| Formula | Symmetry | Case | Theory | Remark | Zero phonon line (hole capture at charge 0) [eV] | Relaxation energy (hole capture at charge 0) [eV] | Emission peak if radiative (hole capture at charge 0) [eV] | Emission width at 300 K (hole capture at charge 0) [eV] |
|---|---|---|---|---|---|---|---|---|
| cubic Ga3AlP4 (gallium aluminum phosphide) | No. 215 | substitutional Hf impurity at the Ga site, atomically ordered alloy | HSE06 | this method missed its lab check on levels | 1.61 | 0.09 | 1.52 | 0.16 |